Q: What does r²SCAN on HSE06 geometries give for Ni on B's site in BN [F-43m] (charge -1, spin 1, about Cs symmetry, nucleus: B with 4 N at 1.51 to 1.59 Å, 2.58 Å from the atom with the most spin, mean of 2 alike) (remark: in a test radical the isotropic part was over 25% off the all-electron value)?
A: The isotropic ¹¹B hyperfine coupling constant is -2.12 MHz and the dipolar hyperfine coupling T of ¹¹B (A∥ = a_iso + 2T) is 1.13 MHz.